clean Si-Co-Si trilayer-terminated CoSi$_2$(111), surface Co atom (bonded to 6 Si, and to C and Al of the adsorbate; level with the adsorbate-free surface's top heavy atom) beside intact adsorbed AlEt3, adsorption density 0.91 nm⁻² / PBEsol ΔSCF on r²SCAN+rVV10 geometries (remark: its lab check passed, but had no case like this; its calibration, in a metal, may not carry over; at best metastable, as a reacted form is lower) / BE(Co 2p3/2) relative to the Fermi edge with single-line experimental calibration 778.50 eV
adsorbate-free Co (0001) facet, surface Co atom (bonded to 9 Co, and to F of the adsorbate; 0.1 Å above the adsorbate-free surface's top heavy atom; one of 7 alike) beside reacted SF6 (split into F4S (on Co) and 2 × F (on Co)), adsorption density 1.19 nm⁻² / PBEsol ΔSCF on r²SCAN+rVV10 geometries (remark: its lab check passed, but had no case like this; its calibration, in a metal, may not carry over; other products may be lower; about the mean of a spin-split line) / BE(Co 2p3/2) relative to the Fermi edge with single-line experimental calibration 778.14 eV